Computed values

F/Si(100)-(2×1) (1 ML, one F per dimer atom), Cl atom (bonded to Ta; Cl-Ta 2.23 Å) of intact adsorbed TaCl5, adsorbate coverage of 0.85 per nm² by r2SCAN ΔSCF on r2SCAN+rVV10 geometries (remark: its lab check passed, but had no case like this; less sure, as electrons probably drifted into a level that the hole pulls down) => Cl 2p3/2 core-level binding energy (CLBE, from the surface's pre-adsorption vacuum level, aligned to one measured peak) 205.71 eV
clean AlN(10-10) surface, Cl atom (in Cl2HSi; bonded to Si) of reacted SiHCl3 (split into Cl2HSi (on Al and N) and Cl (on Al)), adsorbate coverage of 1.08 per nm² by PBEsol ΔSCF on r2SCAN+rVV10 geometries (remark: its lab check passed, but had no case like this; other products may be lower) => Cl 2p3/2 core-level binding energy (CLBE, from the surface's pre-adsorption vacuum level, aligned to one measured peak) 204.80 eV
hydroxylated hexagonal La2O3(0001), with 10.0 OH per nm², Cl atom (in Cl2HSi; bonded to Si; accepting an H bond from O; one of 2 alike) of reacted SiHCl3 (split into Cl2HSi (on O) and Cl (on La)), coverage 0.83 per nm² by HSE06 ΔSCF on r2SCAN+rVV10 geometries (remark: its lab check passed, but had no case like this; one of several forms of this termination; the surface is metastable, as it has a lower form; other products may be lower; a little less sure, as it converged slowly) => Cl 2p3/2 core-level binding energy (CLBE, from the surface's pre-adsorption vacuum level, aligned to one measured peak) 204.01 eV
Ir(111) (clean surface), Cl atom (bonded to W, and to Ir of the surface; Cl-W 2.55 Å, Cl-surface Ir 2.40 Å; one of 2 alike) of intact adsorbed WCl5, adsorbate coverage of 0.98 per nm² by PBEsol ΔSCF on r2SCAN+rVV10 geometries (remark: its lab check passed, but had no case like this) => Cl 2p3/2 core-level binding energy (CLBE, Fermi-level reference, aligned to one measured peak) 198.32 eV